Calculated properties

- wurtzite BeTe: r²SCAN shear modulus μ 43 GPa, Young's modulus E 103 GPa